Computed values

According to r2SCAN, an O atom (bonded to 1 Ga and 2 Zn; 2.54 Å from the defect) at interstitial H (charge +1; as a hydroxyl; nearest metals Ga at 2.3 Å, In at 2.6 Å, Ga at 2.6 Å, Zn at 2.7 Å and Ga at 2.9 Å) in amorphous InGaZnO4 (remark: not checked against measurements; a learned potential made the glass; without the cell's charged background, about 0.2 eV higher per unit of positive charge; with the core hole its sign may differ) has an initial-state O 1s binding-energy shift (relative to its element's mean in the defect-free film) of -0.25 eV and an initial-state O 1s binding-energy shift (relative to the same atom without the defect) of 0.03 eV.